Computed values

A Si atom (bonded to 1 O at 1.68 Å and 3 Si at 2.36 to 2.39 Å; 1.7 Å from the defect's centre; 2.5 Å into the Si from the interface) at a regular Si-Si bond with added 2 H (charge 0; 1.3 Å into the Si from the interface) in a stack of structural model 2 of SiO2 on (001)-oriented Si was studied in HSE06 ΔSCF (remark: atoms' shifts narrowly missed their lab check; one small model of the interface; atoms move off their sites; the named bond stays whole, and another breaks; the frozen core made Si's shifts 12% too large in test molecules), where its Si 2p BE shift (zero at the mean line inside defect-free Si) equals 0.99 eV.
Substitutional F on the C site complexed with substitutional B on the Si site in 4H-carborundum (4H polytype, charge 0, on the C site with 4 Si at 1.89 Å and the Si site with 4 C at 1.89 to 1.90 Å, atom: Si with 1 F at 1.64 Å and 3 C at 1.83 to 1.85 Å, 1.6 Å from the defect) was studied in r2SCAN ΔSCF (remark: such values missed their lab check; the frozen core may make Si's shifts 10 to 20% too large), where its Si 2p core-level shift relative to the same site in the perfect crystal equals 0.79 eV, its Si 2p binding energy minus its site-averaged value in the defect-free lattice equals 0.77 eV, its initial-state term of ΔEB(Si 2p) (defective minus perfect crystal, same site) equals 0.60 eV and its ΔEB(Si 2p) due to final-state effects (vs. the same site in the pristine host) equals 0.19 eV.
A Si atom (bonded to 3 O at 1.62 to 1.64 Å and 1 C at 1.80 Å; bonded to the added C; 2.7 Å into the amorphous SiO2 from the interface) at interstitial C (charge -1; spin moment 1 μB; 4.5 Å into the amorphous SiO2 from the interface) in a stack of SiO2 on 4H-SiC(11-20) was studied in HSE06 ΔSCF (remark: atoms' shifts narrowly missed their lab check; one small model of the interface; the mean of any spin-split line; the frozen core made Si's shifts 12% too large in test molecules; includes this model's interface dipole), where its Si 2p CLS vs. the mean BE inside defect-free 4H-SiC equals 0.69 eV.
Sb on a lattice site complexed with Bi on a lattice site in c-elemental silicon (charge 0, atom: Si with 3 Si at 2.33 to 2.35 Å and 1 Sb at 2.52 Å, 2.5 Å from the defect) was studied in PBEsol ΔSCF on r2SCAN geometries (remark: such values missed their lab check; one k-point can split like atoms by about 0.3 eV; the frozen core may make Si's shifts 10 to 20% too large), where its Si 2p core-level shift (CLS) referenced to the ideal bulk crystal equals 0.10 eV.